Calculated properties

DFT-HSE06 predicts that Tc on Ge's site in diamond-cubic Ge (Fd-3m) (in its lowest form at each charge) has an Ω$_{rel}$ at q = 0 of -0.5 Å3, a min. slope of formation energy vs. (001) biaxial tensile strain across orientational variants of the defect, charge 0 of -2 meV/%, a max. slope of formation energy vs. (001) biaxial tensile strain across orientational variants of the defect, charge 0 of 13 meV/%, a strain sensitivity of the defect formation energy under [110] uniaxial tensile stress, signed minimum over orientations (q = 0) of -1 meV/% and a strain derivative of the defect formation energy for uniaxial stress along [110] (tensile strain positive), charge state 0, maximum over defect orientations of 6 meV/%. DFT-r2SCAN predicts that a Pt interstitial defect (Pt$_\text{i}$) in cubic Y$_2$O$_3$ (minimum-energy geometry along the jump path) (remark: a rival form or path lies close; not checked against measurements) has a ΔV$_{rel}$ (q = +2, E$_F$ = E$_V$) of 13.8 Å3 and a relaxation volume ΔV$_{rel}$ of the +2 charge state, Fermi energy at the conduction band edge of 22.5 Å3. DD-r2SCAN predicts that the S-S pair (S$_\text{N}$–S$_\text{N}$) in zinc blende BN (lowest-energy configuration for each charge state) (remark: the pair may not be bound; not checked against measurements) has a ΔV$_{rel}$ (q = +2, E$_F$ = E$_V$) of 18.8 Å3, a relaxation volume ΔV$_{rel}$ of the +2 charge state, Fermi energy at the conduction band edge of 20.0 Å3, a biaxial strain coefficient of the defect formation energy ((001) plane, tensile positive), lowest value over all orientations, charge state +2, Fermi energy at the valence-band edge of -758 meV/%, an upper bound over defect orientations of the formation energy change per unit tensile biaxial strain in the (001) plane, charge +2, Fermi level at VBM of -750 meV/%, a minimum ∂E$_{form}$/∂ε over orientations, uniaxial tension along [110] with lateral relaxation, charge state +2, Fermi level at E$_v$ of -394 meV/% and a strain coefficient of the formation energy (tension positive) for uniaxial loading along [110] with free lateral relaxation, most positive over orientations, charge +2, Fermi level at E$_V$ of -364 meV/%. DFT-r2SCAN gives the vacancy-Al pair (V$_\text{Sc}$–Al$_\text{Sc}$) in cubic Sc$_2$O$_3$ (minimum-energy geometry along the jump path) (remark: a rival form or path lies close; the pair may not be bound; not checked against measurements) a ΔV$_{rel}$ (q = -3, E$_F$ = E$_V$) of 2.2 Å3 and a relaxation volume ΔV$_{rel}$ of the -3 charge state, Fermi energy at the conduction band edge of -1.7 Å3. DD-r2SCAN gives the Si-In pair (Si$_\text{Hf}$–In$_\text{Hf}$) in monoclinic HfO$_2$ (P2$_1$/c) (lowest-energy configuration for each charge state) (remark: not checked against measurements) a ΔV$_{rel}$ (q = -1, E$_F$ = E$_V$) of 4.9 Å3, a relaxation volume ΔV$_{rel}$ of the -1 charge state, Fermi energy at the conduction band edge of 3.6 Å3, a linear strain dependence of the formation energy under in-plane biaxial tension on (001), defect charge -1, Fermi level pinned at the valence band edge of 29 meV/% and a slope of defect formation energy vs. tensile strain, uniaxial stress along [100], charge -1, Fermi level at the valence band edge of -115 meV/%. DD-r2SCAN predicts that Ti on Mg's site next to a vacancy of Mg in MgO (Fm-3m) (in its lowest form at each charge) (remark: not checked against measurements) has an Ω$_{rel}$ at q = 0 of 1.0 Å3, a min. slope of formation energy vs. (001) biaxial tensile strain across orientational variants of the defect, charge 0 of -26 meV/%, a max. slope of formation energy vs. (001) biaxial tensile strain across orientational variants of the defect, charge 0 of 7 meV/%, a strain sensitivity of the defect formation energy under [110] uniaxial tensile stress, signed minimum over orientations (q = 0) of -12 meV/% and a strain derivative of the defect formation energy for uniaxial stress along [110] (tensile strain positive), charge state 0, maximum over defect orientations of 12 meV/%. DFT-PBEsol gives a He interstitial defect (He$_\text{i}$) in rhombohedral perovskite LaAlO$_3$ (minimum-energy geometry along the jump path) (remark: rough, as the host's stress is far from linear; depends on the cell's size; not checked against measurements) an Ω$_{rel}$ at q = 0 of 5.8 Å3. DFT-PBEsol predicts that a Sb interstitial defect (Sb$_\text{i}$) in wurtzite BeO (P6$_3$mc) (minimum-energy geometry along the jump path) (remark: a rival form or path lies close; not checked against measurements) has a ΔV$_{rel}$ (q = -1, E$_F$ = E$_V$) of 35.3 Å3 and a relaxation volume ΔV$_{rel}$ of the -1 charge state, Fermi energy at the conduction band edge of 27.6 Å3. DD-r2SCAN predicts that a Cr substitutional on Al (Cr$_\text{Al}$) in AlAs (lowest-energy configuration for each charge state) (remark: not checked against measurements) has an Ω$_{rel}$ at q = 0 of 1.4 Å3, a min. slope of formation energy vs. (001) biaxial tensile strain across orientational variants of the defect, charge 0 of -42 meV/%, a max. slope of formation energy vs. (001) biaxial tensile strain across orientational variants of the defect, charge 0 of 10 meV/%, a strain sensitivity of the defect formation energy under [110] uniaxial tensile stress, signed minimum over orientations (q = 0) of -53 meV/% and a strain derivative of the defect formation energy for uniaxial stress along [110] (tensile strain positive), charge state 0, maximum over defect orientations of 12 meV/%. DFT-r2SCAN gives interstitial Au in α-Al2O3 (R-3c) (in its lowest form at each charge) (remark: a doubtful state; not checked against measurements) a ΔV$_{rel}$ (q = -1, E$_F$ = E$_V$) of 26.8 Å3, a relaxation volume ΔV$_{rel}$ of the -1 charge state, Fermi energy at the conduction band edge of 18.8 Å3, a linear strain dependence of the formation energy under in-plane biaxial tension on (001), defect charge -1, Fermi level pinned at the valence band edge of -735 meV/%, a minimum ∂E$_{form}$/∂ε over orientations, uniaxial tension along [100] with lateral relaxation, charge state -1, Fermi level at E$_v$ of -345 meV/% and a strain coefficient of the formation energy (tension positive) for uniaxial loading along [100] with free lateral relaxation, most positive over orientations, charge -1, Fermi level at E$_V$ of -197 meV/%. DFT-r2SCAN gives the C-B pair (C$_\text{Si}$–B$_\text{Si}$) in 3C-SiC (lowest-energy configuration for each charge state) (remark: not checked against measurements) a ΔV$_{rel}$ (q = +1, E$_F$ = E$_V$) of -12.6 Å3, a relaxation volume ΔV$_{rel}$ of the +1 charge state, Fermi energy at the conduction band edge of -13.1 Å3, a biaxial strain coefficient of the defect formation energy ((001) plane, tensile positive), lowest value over all orientations, charge state +1, Fermi energy at the valence-band edge of 241 meV/%, an upper bound over defect orientations of the formation energy change per unit tensile biaxial strain in the (001) plane, charge +1, Fermi level at VBM of 242 meV/%, a minimum ∂E$_{form}$/∂ε over orientations, uniaxial tension along [110] with lateral relaxation, charge state +1, Fermi level at E$_v$ of 87 meV/% and a strain coefficient of the formation energy (tension positive) for uniaxial loading along [110] with free lateral relaxation, most positive over orientations, charge +1, Fermi level at E$_V$ of 170 meV/%. r2SCAN (VASP) gives Te on C's site at the intrinsic stacking fault on (111) in C (Fd-3m) (charge 0) a relaxation volume Ω$_{rel}$ in the bulk-like region distant from the fault of 18.8 Å3. DD-r2SCAN predicts that the Y-La pair (Y$_\text{Zr}$–La$_\text{Zr}$) in monoclinic ZrO$_2$ (P2$_1$/c) (lowest-energy configuration for each charge state) (remark: not checked against measurements) has an Ω$_{rel}$ at q = 0 of 18.3 Å3, a slope of the defect formation energy versus biaxial strain in the (001) plane (tensile positive) for charge state 0 of -319 meV/% and a slope of defect formation energy vs. axial tensile strain, uniaxial stress in the [100] direction, q = 0 of -65 meV/%. DFT-r2SCAN gives the P-C pair (P$_\text{Si}$–C$_\text{N}$) in sinoite (Si$_2$N$_2$O) (lowest-energy configuration for each charge state) (remark: not checked against measurements) a ΔV$_{rel}$ (q = +1, E$_F$ = E$_V$) of -2.8 Å3 and a relaxation volume ΔV$_{rel}$ of the +1 charge state, Fermi energy at the conduction band edge of 7.9 Å3. DD-r2SCAN predicts that the vacancy-Zr pair (V$_\text{O}$–Zr$_\text{La}$) in hexagonal La$_2$O$_3$ (lowest-energy configuration for each charge state) (remark: not checked against measurements) has a ΔV$_{rel}$ (q = +2, E$_F$ = E$_V$) of -8.1 Å3 and a relaxation volume ΔV$_{rel}$ of the +2 charge state, Fermi energy at the conduction band edge of -7.1 Å3. DFT-r2SCAN gives Br migration by the interstitial mechanism in TaN (P-62m) (at rest Br takes a site of N and pushes that atom out, at the highest saddle for diffusion in three dimensions, Br next to 5 Ta and 4 N, host N displaced off the lattice sites) (remark: rough, from a coarse k-mesh) a relaxation volume ΔV$_{rel}$ of 26.8 Å3. DFT-HSE06 predicts that Au on Ge's site in rutile GeO2 (P42/mnm) (in its lowest form at each charge) (remark: not checked against measurements) has a ΔV$_{rel}$ (q = +1, E$_F$ = E$_V$) of 5.5 Å3, a relaxation volume ΔV$_{rel}$ of the +1 charge state, Fermi energy at the conduction band edge of 14.0 Å3, a linear strain dependence of the formation energy under in-plane biaxial tension on (001), defect charge +1, Fermi level pinned at the valence band edge of -63 meV/% and a slope of defect formation energy vs. tensile strain, uniaxial stress along [100], charge +1, Fermi level at the valence band edge of -17 meV/%. DFT-r2SCAN predicts that N on O's site next to W on In's site in bixbyite In2O3 (Ia-3) (in its lowest form at each charge) (remark: the pair may not be bound; not checked against measurements) has a ΔV$_{rel}$ (q = +4, E$_F$ = E$_V$) of 9.0 Å3, a relaxation volume ΔV$_{rel}$ of the +4 charge state, Fermi energy at the conduction band edge of 30.6 Å3, a biaxial strain coefficient of the defect formation energy ((001) plane, tensile positive), lowest value over all orientations, charge state +4, Fermi energy at the valence-band edge of -138 meV/%, an upper bound over defect orientations of the formation energy change per unit tensile biaxial strain in the (001) plane, charge +4, Fermi level at VBM of -63 meV/%, a minimum ∂E$_{form}$/∂ε over orientations, uniaxial tension along [110] with lateral relaxation, charge state +4, Fermi level at E$_v$ of -61 meV/% and a strain coefficient of the formation energy (tension positive) for uniaxial loading along [110] with free lateral relaxation, most positive over orientations, charge +4, Fermi level at E$_V$ of 4 meV/%. DFT-r2SCAN predicts that Hf on Ga's site next to Zn on Ga's site in β-Ga2O3 (C2/m) (in its lowest form at each charge) (remark: not checked against measurements) has an Ω$_{rel}$ at q = 0 of 11.3 Å3, a slope of the defect formation energy versus biaxial strain in the (001) plane (tensile positive) for charge state 0 of -170 meV/% and a slope of defect formation energy vs. axial tensile strain, uniaxial stress in the [100] direction, q = 0 of -39 meV/%. DFT-r2SCAN gives the H-Zn pair (H$_\text{i}$–Zn$_\text{Si}$) in Si (lowest-energy configuration for each charge state) a ΔV$_{rel}$ (q = -1, E$_F$ = E$_V$) of 9.1 Å3, a relaxation volume ΔV$_{rel}$ of the -1 charge state, Fermi energy at the conduction band edge of 11.9 Å3, a biaxial strain coefficient of the defect formation energy ((001) plane, tensile positive), lowest value over all orientations, charge state -1, Fermi energy at the valence-band edge of -75 meV/%, an upper bound over defect orientations of the formation energy change per unit tensile biaxial strain in the (001) plane, charge -1, Fermi level at VBM of -59 meV/%, a minimum ∂E$_{form}$/∂ε over orientations, uniaxial tension along [110] with lateral relaxation, charge state -1, Fermi level at E$_v$ of -42 meV/% and a strain coefficient of the formation energy (tension positive) for uniaxial loading along [110] with free lateral relaxation, most positive over orientations, charge -1, Fermi level at E$_V$ of -24 meV/%. DD-r2SCAN gives Ta on Ga's site in zinc-blende GaP (F-43m) (in its lowest form at each charge) (remark: not checked against measurements) a ΔV$_{rel}$ (q = +1, E$_F$ = E$_V$) of 8.5 Å3, a relaxation volume ΔV$_{rel}$ of the +1 charge state, Fermi energy at the conduction band edge of 5.7 Å3, a biaxial strain coefficient of the defect formation energy ((001) plane, tensile positive), lowest value over all orientations, charge state +1, Fermi energy at the valence-band edge of -68 meV/%, an upper bound over defect orientations of the formation energy change per unit tensile biaxial strain in the (001) plane, charge +1, Fermi level at VBM of -29 meV/%, a minimum ∂E$_{form}$/∂ε over orientations, uniaxial tension along [110] with lateral relaxation, charge state +1, Fermi level at E$_v$ of -34 meV/% and a strain coefficient of the formation energy (tension positive) for uniaxial loading along [110] with free lateral relaxation, most positive over orientations, charge +1, Fermi level at E$_V$ of -14 meV/%. DFT-r2SCAN predicts that the vacancy-Sn pair (V$_\text{In}$–Sn$_\text{In}$) in CuAu-I ordered In$_{0.5}$Ga$_{0.5}$As (P$\bar{4}$m2) (ordered alloy, lowest-energy configuration for each charge state) (remark: not checked against measurements) has a ΔV$_{rel}$ (q = -1, E$_F$ = E$_V$) of -26.7 Å3, a relaxation volume ΔV$_{rel}$ of the -1 charge state, Fermi energy at the conduction band edge of -42.1 Å3, a linear strain dependence of the formation energy under in-plane biaxial tension on (001), defect charge -1, Fermi level pinned at the valence band edge of 197 meV/%, a minimum strain derivative of the defect formation energy over orientations, uniaxial tension along [100] of the tetragonal cell, charge state -1, Fermi level at the VBM of 57 meV/% and a maximum strain derivative of the defect formation energy over orientations, uniaxial tension along [100] of the tetragonal cell, charge state -1, Fermi level at the VBM of 137 meV/%. DFT-r2SCAN gives Al on Si's site next to N on O's site in alpha-quartz SiO2 (P3221) (in its lowest form at each charge) (remark: not checked against measurements) an Ω$_{rel}$ at q = 0 of 14.1 Å3. DD-r2SCAN gives the Ti-La pair (Ti$_\text{Hf}$–La$_\text{Hf}$) in HfSiO$_4$ (I4$_1$/amd) (lowest-energy configuration for each charge state) (remark: not checked against measurements) an Ω$_{rel}$ at q = 0 of 11.6 Å3.